Simulation summary

With r²SCAN, we obtain for an O atom (bonded to 3 Ga; 2.46 Å from the defect) at an O vacancy holding two H (charge 0; as two H on metals; the missing O was bonded to 3 Ga; nearest metals Ga at 2.0 Å, Ga at 2.1 Å, Ga at 2.5 Å, Ga at 3.4 Å and In at 3.5 Å) in amorphous InGaO_x (In/Ga = 1/5) (remark: not checked against measurements; a learned potential made the glass; with the core hole its sign may differ) an initial-state O 1s binding-energy shift (relative to its element's mean in the defect-free film) of -0.22 eV and an initial-state O 1s binding-energy shift (relative to the same atom without the defect) of -0.10 eV. With r²SCAN, we obtain for an O atom (bonded to 3 Ga and 1 Zn; 3.50 Å from the defect) at interstitial H (charge +1; as a hydroxyl; nearest metals Ga at 2.4 Å, Ga at 2.4 Å, Ga at 2.6 Å, Zn at 2.7 Å and Zn at 3.1 Å) in amorphous Ga-Zn oxide (Ga:Zn = 5:1) (remark: not checked against measurements; a learned potential made the glass; without the cell's charged background, about 0.2 eV higher per unit of positive charge; with the core hole its sign may differ) an initial-state O 1s binding-energy shift (relative to its element's mean in the defect-free film) of 0.93 eV and an initial-state O 1s binding-energy shift (relative to the same atom without the defect) of 0.19 eV. With r²SCAN, we obtain for an O atom (bonded to 2 Ga and 1 Zn; 3.33 Å from the defect) at an O vacancy with one H 2.3 Å away (charge +1; as H on metal; the missing O was bonded to 1 In, 1 Ga and 1 Zn; the metals nearest to the vacant site are In at 2.1 Å, Zn at 2.4 Å, Ga at 3.3 Å, In at 3.5 Å and Zn at 3.7 Å) in amorphous InGaZnO4 of low density (5.24 g/cm³) (remark: not checked against measurements; a learned potential made the glass; includes a lasting rearrangement of the glass; without the cell's charged background, about 0.2 eV higher per unit of positive charge; with the core hole its sign may differ) an initial-state O 1s binding-energy shift (relative to its element's mean in the defect-free film) of 0.47 eV and an initial-state O 1s binding-energy shift (relative to the same atom without the defect) of 0.06 eV.